{"formula": "AlBN2", "sg": "No. 115", "xc": "DD-RSH-CAM", "computed smallest direct gap [eV]": 5.305}